Computed values

monoclinic HfO2 (P21/c), Sc on Hf's site next to Zr on Hf's site, charge +1, spin 1, about C1 symmetry, nucleus: Sc with 7 O at 2.11 to 2.21 Å, part of the defect, 2.16 Å from the atom with the most spin | PBEsol on HSE06 geometries | spin-up minus spin-down electron count in the atom's Voronoi cell: -0.015 electrons
pristine Co(0001), surface Co atom (bonded to 9 Co, and to F of the adsorbate; 0.1 Å above the adsorbate-free surface's top heavy atom; one of 6 alike) beside intact adsorbed WF6, surface concentration Γ = 1.19 nm⁻² | r2SCAN+rVV10 (remark: partly dissociated, with a bond stretched by over 18%) | min. Co-Co bond distance: 2.43 Å | maximum bond distance r_max(Co–Co): 2.52 Å | Co(surface)-F(adsorbate) bond distance: 2.13 Å
AlCp(N(CH3)2)2(ad) → Al(N(CH3)2)2(ad) + Cp(ad) on RuAl(110) (Al/Ru-terminated) | optB88-vdW//rev-vdW-DF2 (remark: the same calculation in rev-vdW-DF2 missed its lab check; an adsorbate's ring lies on the surface, and has nearly left its metal) | E_a from the adsorbed reactant: 0.78 eV
short-circuited Mo(110)/HfO2(001)/Mo(110) capacitor with a polar Pca2_1 film, 8 cation planes thick, bcc Mo strained to fit the film, abrupt single-domain model, polarization counted from cubic fluorite, with 1 O removed for each outermost cation at its top interface, polarized away from the top interface | LDA on r2SCAN+rVV10 geometries (remark: not checked against measurements) | electric field across the film thickness (negative when opposing the polarisation): 4.0 MV/cm